Calculated properties

We ran a mean-field microkinetic model on r2SCAN+rVV10//rev-vdW-DF2 (worse than guessing on published processes) on thermal ALD of Ni on Ni(111) using NiCp(NO) followed by O2 and then CH3OH (doses: 10 Pa for 2 s then 100 Pa for 10 s then 100 Pa for 10 s, with 5 s purges) (remark: this model missed its lab check; the model has no sink for the precursor's carbon, so any that stays limits growth; saturation is unsure, as dense layers rebuild the surface) and found that its ALD window lower temperature limit, 50–400 °C scan is 275 °C.

When thermal ALD of Ir on Ir(111) from Ir(CH2CHCH2)(CO)3, then H2O (doses: 10 Pa for 2 s then 100 Pa for 10 s, with 5 s purges) is calculated with a mean-field microkinetic model on r2SCAN+rVV10//rev-vdW-DF2 (worse than guessing on published processes) (remark: this model missed its lab check; the model has no sink for the precursor's carbon, so any that stays limits growth; near this end, growth that counts as self-limited may still rise with the dose), the ALD window lower temperature limit, 50–400 °C scan is 275 °C.

When thermal ALD of Ru on Ru(10-15) from Ru(dmpd)2, then O3 (doses: 10 Pa for 2 s then 100 Pa for 10 s, with 5 s purges, dmpd: 2,4-dimethylpentadienyl) is calculated with a mean-field microkinetic model on r2SCAN+rVV10//rev-vdW-DF2 (worse than guessing on published processes) (remark: this model missed its lab check; every site acts as a step edge in the model; the precursor already loosens a ligand as it lands; the model has no sink for the precursor's carbon, so any that stays limits growth; saturation is unsure, as dense layers rebuild the surface), the ALD window lower temperature limit, 50–400 °C scan is 200 °C.